DFT results

When Sr on La's site next to interstitial H in rhombohedral LaAlO3 (R-3c) (charge 0, atom: O with 1 H at 0.99 Å, 2 Al at 1.96 to 2.06 Å, 3 La at 2.56 to 2.96 Å and 1 Sr at 2.87 Å, 1.0 Å from the defect) is calculated with r2SCAN ΔSCF (remark: such values missed their lab check), the O 1s BE shift vs. pristine crystal is 2.35 eV, the O 1s BE shift due to initial-state effects, relative to the perfect lattice is 1.78 eV and the core-hole screening component of the oxygen 1s XPS chemical shift vs. the defect-free crystal is 0.57 eV.